DFT results

crystal; system; method; remark; result
phosphorus in-diffusion at Ru(10-11); phosphorus at 1.5 atoms/nm², surface-to-subsurface, from the lowest-energy surface site to the lowest-energy site 2.15–4.3 Å deep; rev-vdW-DF2; "not checked against measurements; the saddle leads to a state with a displaced host atom"; "ZPE-uncorrected overall barrier 5.90 eV; ZPE correction to E_a 0.01 eV; kinetic prefactor (300 °C) 2.8e+12 s⁻¹"
indium gallium oxide (amorphous, 1 In per 2 Ga); "O atom (bonded to 1 In and 2 Ga; 2.33 Å from the defect) at an O vacancy (charge +2; the missing O was bonded to 1 In and 2 Ga; nearest metals Ga at 2.0 Å, Ga at 2.1 Å, In at 2.2 Å, Ga at 3.3 Å and Ga at 3.5 Å)"; LAK on r²SCAN geometries; "such values missed their lab check; a learned potential made the glass"; ¹⁷O QCC (C_Q) 5.65 MHz
B substituting for Si at the coincidence interface of tetragonal MoSi2(110) with Ta-terminated WC-type TaN(0001); substituting on the most compressed Si site, one solute atom per 0.71 nm², matched at 4:9 surface cells, rotated by 0.1°, TaN strained by 2.8% and 2.5%; r2SCAN; "not checked against measurements; an idealized interface, with no sites tried inside the TaN"; energy of the segregated solute minus that of the solute on a substitutional site in bulk MoSi2 -0.35 eV
bare AlN(10-10); "N atom (in C6H18N3Ti; bonded to 2 C and Ti, and to Al of the surface; one of 2 alike) of the adsorbed product of the step Ti(NMe2)4 → Ti(NMe2)3* + NMe2*, coverage 1.08 per nm²"; r²SCAN+rVV10; the product may have lower forms; "length of the shortest nitrogen–carbon bond 1.46 Å; maximum bond distance r_max(N–C) 1.47 Å; length of the N–Ti bond 2.28 Å; N–Al bond length to the surface 1.91 Å; height relative to the topmost heavy atom of the surface before adsorption 1.9 Å"
O vacancy with added NH near the interface of SiO2 on Si0.5Ge0.5(001) strained to Si; distance from interface 1 into the Si0.5Ge0.5: 0.3 Å; TASK; "one site in one model; one charge is only metastable; the passivant doesn't stay bonded at the defect; its rebonding leaves an atom further out short of a bond; the same calculation in HSE06 missed its lab check"; "thermodynamic charge transition level ε(0/-1) referenced to the Si0.5Ge0.5 valence band maximum 3.08 eV; thermodynamic charge transition level ε(0/-2) referenced to the Si0.5Ge0.5 valence band maximum 1.76 eV"
gallium monoarsenide; vacancy–C complex (VGa–CAs), spin-polarized, total moment 0 μB at charge state 0 and 1 μB at charge state -1, not the lowest-energy structure but a metastable one at charge state -1; HSE06; "the same atoms are lower as another defect; the pair isn't bound at some charges"; "configuration coordinate displacement ΔQ for the 0/-1 transition 5.57 amu^½ Å; maximum atomic displacement between charge states 0 and -1 0.61 Å"
bare Cu(111); Si atom (bonded to 3 H and N, and to 2 Cu of the surface) of intact adsorbed SiH3(NEt2), coverage 1.14 per nm²; r²SCAN on r²SCAN+rVV10 geometries; -; "ground-state QTAIM charge of Si 2.28 e; Bader charge of Si with the core hole (hole charge included) 1.24 e; Bader electrons gained by the adsorbate upon core-hole creation (overestimates the charge transfer) 1.02"
indium on the arsenic site near the HfO2/indium-terminated InAs(001) interface; site 8.2 Å inside InAs from interface 1, where the upper (001) face of InAs, terminated by cations, meets HfO2, with 4 In nearest neighbours; TASK; "one site in one model; includes a wider rearrangement of the stack; not converged with the cell's size; its depth differs with its charge; the same calculation in HSE06 missed its lab check"; spacing of the (q/q−1) and (q+1/q) charge transition levels, U_eff = ε(q/q−1) − ε(q+1/q), at q = +3 -0.30 eV